Task: estimate the AMSET (on r2SCAN's bands) result for AlCNSi (P3m1).
Answer: electron drift mobility in the photodiode 622.8 cm² V⁻¹ s⁻¹ and mobility μ_p of holes in the photodiode material 133.3 cm² V⁻¹ s⁻¹

Task: estimate the r²SCAN result for the (111) surface of Sr2Ru3O10 (C2) (remark: may be polar).
Answer: surface formation energy 0.70 J m⁻²

Task: estimate the HSEsol result for Al2SnTe (I-42d).
Answer: ε_s 13.0

Q: What does r2SCAN+rVV10 give for La3Al2Sn2 (Immm)?
A: The K_0 is 62 GPa.